Computed values

HgTlCl (P4/nmm), (100) surface, 4.4 Å film by r2SCAN+SOC -> electron affinity 3.11 eV
SrMn2F6(10-11) surface (P-31m), thickness t = 7.0 Å by r2SCAN -> electron affinity 2.02 eV
Cs2HgSnTe4 (I-42m), (100) surface, 13.5 Å film by HSE06 -> electron affinity 3.75 eV
germanium diiodide (GeI2) (R-3m), 2D slab, 2-layer stack by rVV10 -> electron affinity 4.01 eV
MgTiN2(11-20) surface (R-3m), thickness t = 4.5 Å by PBEsol -> electron affinity 3.90 eV
HfTiNi2Si2(11-20) surface (R3m), thickness t = 7.9 Å by HSE06 -> electron affinity 3.72 eV
CaCuSb(11-20) surface (P63/mmc), thickness t = 4.4 Å by PBEsol -> electron affinity 3.15 eV
Pt2AgTe3 (P-3m1), (0001) surface, 5.2 Å film by MS-PBEl -> electron affinity 4.18 eV
lithium chloride (LiCl), thin (110)-oriented layer, roughly 12 Å in thickness, outermost Li sites occupied by Na by MS-PBEl -> electron affinity 1.61 eV
Sn3S3Se2Te (Cm), 2D slab, 1L by r2SCAN+D3(BJ) (remark: doubtful) -> electron affinity 5.51 eV
diindium tritelluride (In2Te3) (C2/m), 2D slab, 2-layer stack by LDA -> electron affinity 4.43 eV
InGaAs2, (110) film, about 8 Å thick, with Sb for the outermost As by HISS+SOC -> electron affinity 3.71 eV
Sn6S2SeTe3(010) surface (C2/m), thickness t = 12.9 Å by PBEsol -> electron affinity 4.01 eV
Pb5Se2Te3(100) surface (Immm), thickness t = 4.4 Å by r2SCAN (remark: doubtful: the cells may differ in a second way, such as a distortion that only some of them made, so their differences needn't come from the stated change) -> electron affinity 3.40 eV
ZrSeTe (P63mc), 2D slab, 1L by HSE06+D3(BJ) (remark: doubtful) -> electron affinity 4.74 eV
InGa4PAs4 (Imm2), (010) surface, 6.0 Å film by mTASK -> electron affinity 4.20 eV